First-principles data

Task: estimate the r2SCAN result for NdMgSi2 (I41/amd).
Answer: volume 21 Å³ per atom

Q: What does r2SCAN give for TiTaRhAu (P4mm)?
A: The volume is 16 Å³ per atom.

Task: estimate the r2SCAN result for CuCrHfSe4 (Imma).
Answer: volume 22 Å³ per atom

Task: estimate the r2SCAN result for ZrRh4Zn2In (P4/mmm).
Answer: volume 15 Å³ per atom

Q: What does r2SCAN give for Ba2CdIrO6 (Fm-3m)?
A: The volume is 14 Å³ per atom.

Task: estimate the r2SCAN result for Y2Ir2In (C2/c).
Answer: volume 22 Å³ per atom

Q: What does r2SCAN give for Zr5Fe6Al (Immm)?
A: The volume is 16 Å³ per atom.

Task: estimate the r2SCAN result for CrFeRuAl (Imm2).
Answer: volume 13 Å³ per atom